First-principles data

We ran DFT-HSE06 on Ga4Fe6Si5Ge3 [Amm2] (remark: doubtful: it includes the strain energy of another functional's geometry) and found that its formation energy per atom is 0.2 eV atom⁻¹.
When Al2MnTi [P4/mmm] is calculated with DFT-r2SCAN, the formation energy per atom is -0.4 eV atom⁻¹.